We ran vdW-DF2 on the (110) surface of AuAg6Zn2 (space group C2/m) (11.4 Å film) and found that its work function is 4.63 eV. When RhAsP (001) (space group No. 14) (5.5-Å-thick slab) is calculated with TASK, the work function is 4.81 eV. We ran HSE06 hybrid DFT on the (101) surface plane of Fe-Co compound Fe3Co2 (space group No. 123) (11.0-Å-thick slab) (remark: doubtful) and found that its work function is 3.80 eV. When the (100) surface plane of Ru-Ga-Al compound Ru3Ga2Al (space group No. 65) (4.2-Å-thick slab) is calculated with HSE06 hybrid DFT, the work function is 4.67 eV.